Computed values

[PBEsol+D3(BJ)] CaZn5O6 in #156, neutral Va_Zn center (site 4 of 5), 36-atom simulation cell (remark: doubtful: the moment doesn't fit the electron count, so bands are partly filled on this k-mesh): net magnetic moment of the simulation cell (spin only) = 1.737 Bohr magnetons, highest spin magnetic moment among all atomic sites = 0.345 Bohr magnetons
[r2SCAN] C14 TaFe2, Sn_Ta center, 1 in every 12 substituted (remark: doubtful): net magnetic moment of the simulation cell (spin only) = 48.73 Bohr magnetons